DFT results

formula; space group; functional; remark; density of states within about 0.2 eV of the Fermi energy [states/eV per atom]
YScSi; I4/mmm, no. 139; BEEF-vdW; doubtful: the average over energy may be far from the value at the Fermi level itself, and can even change the other way; 1.277